First-principles data

- Pb4Sn4C5Ge3 (space group P3m1): rev-vdW-DF2 average volume per atom 21.8 Å3/atom
- MoBr6 (space group Im-3m): r2SCAN+rVV10 (remark: doubtful) orientationally averaged effective hole mass (harmonic average) 2.405 m_0